First-principles data

HSE06 gives near-interfacial V_O defect containing 2 added H atoms, a-HfO$_2$ on a-SiO$_2$ (0.3 angstroms inside the HfO$_2$ (amorphous) from interface 1) (remark: one site in one model; a metastable level; the glass itself may hold the carrier; the passivant doesn't stay bonded at the defect; this method missed its lab check) a (+3/+2) charge transition level above the VBM of amorphous HfO$_2$ of 0.40 eV.
HSE06 gives interstitial O atom in the vicinity of the a-HfO$_2$/a-In$_3$GaZn$_2$O$_8$ interface (0.9 Å into the amorphous HfO2 from interface 1, bonded to 2 Hf + 1 O at charge +1, bonded to 1 Hf + 1 In + 1 Zn at charge -2) (remark: one site in one model; a metastable level; this method missed its lab check) a (-1/-2) charge transition level above the VBM of amorphous HfO$_2$ of 1.64 eV and a separation between the amorphous HfO$_2$ conduction-band edge and the -1/-2 trap level, E$_C$ − E$_t$ of 3.92 eV.
HSE06 predicts that interstitial H atom in the vicinity of the a-HfO$_2$/a-Al$_2$O$_3$ interface (1.4 Å deep in the amorphous Al$_2$O$_3$ measured from interface #2, number of bonds: 1 to O for charge +1 e, 2 to Hf for charge -1 e) (remark: one site in one model; a metastable level; the H stays a proton, with its electrons on the stack's own atoms; not converged with the cell's size; its depth differs with its charge; this method missed its lab check) has a (0/-1) charge transition level above the VBM of amorphous HfO$_2$ of 1.94 eV, a separation between the amorphous HfO$_2$ conduction-band edge and the 0/-1 trap level, E$_C$ − E$_t$ of 3.61 eV, a (0/-1) charge transition level above the VBM of amorphous Al$_2$O$_3$ of 1.75 eV and a separation between the amorphous Al$_2$O$_3$ conduction-band edge and the 0/-1 trap level, E$_C$ − E$_t$ of 3.69 eV.